Formula  Space group  Functional  Density of states at the Fermi level with spin-orbit coupling [per eV per atom]  Cohesive energy E_c including the spin-orbit interaction [eV per atom]
TaCoRu  P63/mmc  r²SCAN  0.55  6.32